Computed values

We ran DFT-LDA on Pb<sub>2</sub>NbRuO<sub>6</sub> (lead niobium ruthenium oxide) in P4/mmm, no. 123 and found that its calculated energy gap is 0.0 eV.
We ran HSE06 hybrid DFT on Cd<sub>8</sub>Se<sub>3</sub>Te<sub>5</sub> in Pm, no. 6 (33% unlike-species pairs, Pm ordering) and found that its calculated energy gap is 1.1 eV.